Calculated properties

| Crystal | Symmetry | Case | Functional | Remark | Result |
|---|---|---|---|---|---|
| zinc-blende boron monoarsenide | - | B-site Zr, charge state +1, off-center Zr, free-carrier scattering neglected, defect concentration 1×10²⁰ cm⁻³ | PBEsol (partly with r2SCAN force constants) + T-matrix and Boltzmann transport | the same calculation in r2SCAN missed its lab check on dopants that give free carriers; from a small supercell, whose images affect the defect strongly | avg. phonon-defect scattering rate (ΔM only, f = 1.5 THz) 0.35 ns⁻¹; avg. phonon-defect scattering rate (ΔM only, f = 2 THz) 1.4 ns⁻¹; avg. phonon-defect scattering rate (ΔM only, f = 3 THz) 16 ns⁻¹; avg. phonon-defect scattering rate (ΔM only, f = 4 THz) 76 ns⁻¹; avg. phonon-defect scattering rate (ΔM only, f = 6 THz) 25 ns⁻¹; avg. phonon-defect scattering rate (ΔM only, f = 8 THz) 22 ns⁻¹ |
| wurtzite beryllium monoxide | P6_3mc | Be-site Si, neutral, defect concentration 1 × 10²⁰ cm⁻³ | r2SCAN + T-matrix and Boltzmann transport | this method missed its lab check | avg. phonon-defect scattering rate (ΔM only, f = 3 THz) 0.25 ns⁻¹; avg. phonon-defect scattering rate (ΔM only, f = 4 THz) 0.93 ns⁻¹; avg. phonon-defect scattering rate (ΔM only, f = 6 THz) 7.9 ns⁻¹; avg. phonon-defect scattering rate (ΔM only, f = 8 THz) 57 ns⁻¹; avg. phonon-defect scattering rate (ΔM only, f = 12 THz) 52 ns⁻¹; avg. phonon-defect scattering rate (ΔM only, f = 16 THz) 76 ns⁻¹ |
| IGZO | R3m | Zn-site Ca, ordered host, 1×10²⁰ defects per cm³ in charge state 0 | PBEsol (partly with r2SCAN force constants) + T-matrix and Boltzmann transport | the same calculation in r2SCAN missed its lab check; the real, disordered material conducts heat much less well | avg. phonon-defect scattering rate (ΔM only, f = 0.5 THz) 0.00083 ns⁻¹; avg. phonon-defect scattering rate (ΔM only, f = 1 THz) 0.014 ns⁻¹; avg. phonon-defect scattering rate (ΔM only, f = 1.5 THz) 0.073 ns⁻¹; avg. phonon-defect scattering rate (ΔM only, f = 2 THz) 0.30 ns⁻¹; avg. phonon-defect scattering rate (ΔM only, f = 3 THz) 4.5 ns⁻¹; avg. phonon-defect scattering rate (ΔM only, f = 4 THz) 12 ns⁻¹ |
| zincite (zinc monoxide) | - | O-site P, charge-neutral paramagnetic centers with 1 unpaired electron, N_def = 1×10^20 cm^-3 | r2SCAN + T-matrix and Boltzmann transport | this method missed its lab check; leaves out scattering by the defect's spin or reorientation; the change in the bonds probably reaches beyond the atoms calculated; the longest shear waves are probably too slow | avg. phonon-defect scattering rate (ΔM only, f = 0.5 THz) 0.00063 ns⁻¹; avg. phonon-defect scattering rate (ΔM only, f = 1 THz) 0.0092 ns⁻¹ |
| alpha-aluminum(III) oxide | - | Al-site Mn, defect charge +1, spin moment 3 μB, concentration 1·10²⁰ cm⁻³, neglecting scattering by free electrons and holes | HSE06 (partly with r2SCAN force constants) + T-matrix and Boltzmann transport | the same calculation in r2SCAN missed its lab check on dopants that give free carriers; leaves out scattering by the defect's spin or reorientation | avg. phonon-defect scattering rate (ΔM only, f = 2 THz) 0.087 ns⁻¹; avg. phonon-defect scattering rate (ΔM only, f = 3 THz) 0.54 ns⁻¹; avg. phonon-defect scattering rate (ΔM only, f = 4 THz) 2.3 ns⁻¹; avg. phonon-defect scattering rate (ΔM only, f = 6 THz) 39 ns⁻¹; avg. phonon-defect scattering rate (ΔM only, f = 8 THz) 69 ns⁻¹; avg. phonon-defect scattering rate (ΔM only, f = 12 THz) 32 ns⁻¹ |
| wurtzite GaN | P63mc | P on N's site, neutral, 1e20 defects/cm³ | HSE06 (partly with r2SCAN force constants) + T-matrix and Boltzmann transport | the same calculation in r2SCAN missed its lab check | avg. phonon-defect scattering rate (ΔM only, f = 1 THz) 0.0025 ns⁻¹; avg. phonon-defect scattering rate (ΔM only, f = 1.5 THz) 0.013 ns⁻¹; avg. phonon-defect scattering rate (ΔM only, f = 2 THz) 0.040 ns⁻¹; avg. phonon-defect scattering rate (ΔM only, f = 3 THz) 0.22 ns⁻¹; avg. phonon-defect scattering rate (ΔM only, f = 4 THz) 0.88 ns⁻¹; avg. phonon-defect scattering rate (ΔM only, f = 6 THz) 1.2 ns⁻¹ |
| diamond cubic elemental silicon | Fd-3m | substitutional Y dopant, charge state -1, off-center Y, free-carrier scattering neglected, defect concentration 1×10²⁰ cm⁻³ | r2SCAN + T-matrix and Boltzmann transport | this method missed its lab check on dopants that give free carriers; rough, as an atom is too loosely held to be harmonic | avg. phonon-defect scattering rate (ΔM only, f = 1 THz) 0.14 ns⁻¹; avg. phonon-defect scattering rate (ΔM only, f = 1.5 THz) 0.87 ns⁻¹; avg. phonon-defect scattering rate (ΔM only, f = 2 THz) 4.0 ns⁻¹; avg. phonon-defect scattering rate (ΔM only, f = 3 THz) 110 ns⁻¹; avg. phonon-defect scattering rate (ΔM only, f = 4 THz) 94 ns⁻¹; avg. phonon-defect scattering rate (ΔM only, f = 6 THz) 49 ns⁻¹ |
| 3C-carborundum | - | Si-site Sr, defect charge +2, spin moment 2 μB, concentration 1·10²⁰ cm⁻³, neglecting scattering by free electrons and holes | PBEsol (partly with r2SCAN force constants) + T-matrix and Boltzmann transport | the same calculation in r2SCAN missed its lab check on dopants that give free carriers; leaves out scattering by the defect's spin or reorientation; from a small supercell, whose images affect the defect strongly | avg. phonon-defect scattering rate (ΔM only, f = 2 THz) 0.41 ns⁻¹; avg. phonon-defect scattering rate (ΔM only, f = 3 THz) 2.9 ns⁻¹; avg. phonon-defect scattering rate (ΔM only, f = 4 THz) 17 ns⁻¹; avg. phonon-defect scattering rate (ΔM only, f = 6 THz) 260 ns⁻¹; avg. phonon-defect scattering rate (ΔM only, f = 8 THz) 86 ns⁻¹; avg. phonon-defect scattering rate (ΔM only, f = 12 THz) 55 ns⁻¹ |
| diamond (carbon) | - | substitutional Au dopant, defect charge -1, spin moment 2 μB, concentration 1·10²⁰ cm⁻³, neglecting scattering by free electrons and holes | HSE06 (partly with r2SCAN force constants) + T-matrix and Boltzmann transport | the same calculation in r2SCAN missed its lab check on dopants that give free carriers; leaves out scattering by the defect's spin or reorientation; rough, as its spin state depends on the k-points | avg. phonon-defect scattering rate (ΔM only, f = 4 THz) 31 ns⁻¹; avg. phonon-defect scattering rate (ΔM only, f = 6 THz) 1600 ns⁻¹; avg. phonon-defect scattering rate (ΔM only, f = 8 THz) 230 ns⁻¹; avg. phonon-defect scattering rate (ΔM only, f = 12 THz) 75 ns⁻¹; avg. phonon-defect scattering rate (ΔM only, f = 16 THz) 55 ns⁻¹; avg. phonon-defect scattering rate (ΔM only, f = 24 THz) 75 ns⁻¹ |
| w-aluminium nitride | - | Al-site C, charge state -1, off-center C, free-carrier scattering neglected, defect concentration 1×10²⁰ cm⁻³ | r2SCAN + T-matrix and Boltzmann transport | this method missed its lab check on dopants that give free carriers | avg. phonon-defect scattering rate (ΔM only, f = 2 THz) 0.033 ns⁻¹; avg. phonon-defect scattering rate (ΔM only, f = 3 THz) 0.16 ns⁻¹; avg. phonon-defect scattering rate (ΔM only, f = 4 THz) 0.51 ns⁻¹; avg. phonon-defect scattering rate (ΔM only, f = 6 THz) 2.7 ns⁻¹; avg. phonon-defect scattering rate (ΔM only, f = 8 THz) 15 ns⁻¹; avg. phonon-defect scattering rate (ΔM only, f = 12 THz) 57 ns⁻¹ |
| zinc-blende AlAs | F-43m | C on Al's site, neutral, 1 unpaired electron, 1e20 defects/cm³ | PBEsol (partly with r2SCAN force constants) + T-matrix and Boltzmann transport | the same calculation in r2SCAN missed its lab check; leaves out scattering by the defect's spin or reorientation; the change in the bonds probably reaches beyond the atoms calculated; from a small supercell, whose images affect the defect strongly | avg. phonon-defect scattering rate (ΔM only, f = 0.5 THz) 0.00078 ns⁻¹; avg. phonon-defect scattering rate (ΔM only, f = 1 THz) 0.014 ns⁻¹; avg. phonon-defect scattering rate (ΔM only, f = 1.5 THz) 0.088 ns⁻¹; avg. phonon-defect scattering rate (ΔM only, f = 2 THz) 0.47 ns⁻¹; avg. phonon-defect scattering rate (ΔM only, f = 3 THz) 3.9 ns⁻¹; avg. phonon-defect scattering rate (ΔM only, f = 4 THz) 4.8 ns⁻¹ |
| cubic aluminium antimonide | - | Sb-site P, neutral, defect concentration 1 × 10²⁰ cm⁻³ | HSE06 (partly with r2SCAN force constants) + T-matrix and Boltzmann transport | the same calculation in r2SCAN missed its lab check | avg. phonon-defect scattering rate (ΔM only, f = 0.5 THz) 0.033 ns⁻¹; avg. phonon-defect scattering rate (ΔM only, f = 1 THz) 0.54 ns⁻¹; avg. phonon-defect scattering rate (ΔM only, f = 1.5 THz) 3.2 ns⁻¹; avg. phonon-defect scattering rate (ΔM only, f = 2 THz) 14 ns⁻¹; avg. phonon-defect scattering rate (ΔM only, f = 3 THz) 69 ns⁻¹ |
| MgO | Fm-3m | Cu on Mg's site, charge -1, no free-carrier scattering, 1e20 defects/cm³ | r2SCAN + T-matrix and Boltzmann transport | this method missed its lab check on dopants that give free carriers | avg. phonon-defect scattering rate (ΔM only, f = 2 THz) 0.28 ns⁻¹; avg. phonon-defect scattering rate (ΔM only, f = 3 THz) 2.0 ns⁻¹; avg. phonon-defect scattering rate (ΔM only, f = 4 THz) 12 ns⁻¹; avg. phonon-defect scattering rate (ΔM only, f = 6 THz) 170 ns⁻¹; avg. phonon-defect scattering rate (ΔM only, f = 8 THz) 38 ns⁻¹; avg. phonon-defect scattering rate (ΔM only, f = 12 THz) 18 ns⁻¹ |
| alpha-gallium sesquioxide | R-3c | Ga-site Ta, +2 charge state, 1 × 10²⁰ defects per cm³, excluding phonon scattering by free carriers | r2SCAN + T-matrix and Boltzmann transport | this method missed its lab check on dopants that give free carriers | avg. phonon-defect scattering rate (ΔM only, f = 1.5 THz) 0.87 ns⁻¹; avg. phonon-defect scattering rate (ΔM only, f = 2 THz) 4.2 ns⁻¹; avg. phonon-defect scattering rate (ΔM only, f = 3 THz) 90 ns⁻¹; avg. phonon-defect scattering rate (ΔM only, f = 4 THz) 64 ns⁻¹; avg. phonon-defect scattering rate (ΔM only, f = 6 THz) 43 ns⁻¹; avg. phonon-defect scattering rate (ΔM only, f = 8 THz) 40 ns⁻¹ |
| zinc-blende GeSi | - | Si-site Sb, ordered model, q = +1, n_def = 1×10²⁰ cm⁻³, without phonon-carrier scattering | r2SCAN + T-matrix and Boltzmann transport | this method missed its lab check on dopants that give free carriers; the real, disordered material conducts heat much less well | avg. phonon-defect scattering rate (ΔM only, f = 0.5 THz) 0.017 ns⁻¹; avg. phonon-defect scattering rate (ΔM only, f = 1 THz) 0.33 ns⁻¹; avg. phonon-defect scattering rate (ΔM only, f = 1.5 THz) 2.5 ns⁻¹; avg. phonon-defect scattering rate (ΔM only, f = 2 THz) 20 ns⁻¹; avg. phonon-defect scattering rate (ΔM only, f = 3 THz) 52 ns⁻¹; avg. phonon-defect scattering rate (ΔM only, f = 4 THz) 26 ns⁻¹ |
| c-diindium trioxide | - | In-site Ga, In site with S6 symmetry, charge state +2, free-carrier scattering neglected, defect concentration 1 × 10²⁰ cm⁻³ | PBEsol (partly with r2SCAN force constants) + T-matrix and Boltzmann transport | the same calculation in r2SCAN missed its lab check on dopants that give free carriers; rough, as an atom is too loosely held to be harmonic | avg. phonon-defect scattering rate (ΔM only, f = 0.5 THz) 0.0026 ns⁻¹; avg. phonon-defect scattering rate (ΔM only, f = 1 THz) 0.041 ns⁻¹; avg. phonon-defect scattering rate (ΔM only, f = 1.5 THz) 0.21 ns⁻¹; avg. phonon-defect scattering rate (ΔM only, f = 2 THz) 0.76 ns⁻¹; avg. phonon-defect scattering rate (ΔM only, f = 3 THz) 8.2 ns⁻¹; avg. phonon-defect scattering rate (ΔM only, f = 4 THz) 16 ns⁻¹ |